First-principles data

Crystal	Case	Theory	Remark	Strain-induced energy change ΔE from the zero-stress state [meV per formula unit]	Average biaxial stress (+ tensile, − compressive) [GPa]
perovskite KNbO3	(111) film at -2% biaxial strain, space group R3m	r2SCAN+rVV10	not checked against measurements	46.6	-6.3
perovskite NaTaO3	(110) film at +2% biaxial strain, space group Pna21	PBEsol	not checked against measurements	32.3	4.7
Ruddlesden-Popper form of Sr4Hf3O10	(001)-oriented film under -2% biaxial strain, space group P21/c	r2SCAN+rVV10	not checked against measurements; the Ruddlesden-Popper cell can't hold tilts that may lower it	119.6	-3.4
perovskite modification of LaLuO3	(111)-oriented film under -2% biaxial strain, space group P21/c	PBEsol	not checked against measurements	37.0	-4.5
perovskite modification of GdScO3	(110) film, biaxial ε∥ = +2%, SG Pnma	LDA	not checked against measurements	16.1	1.6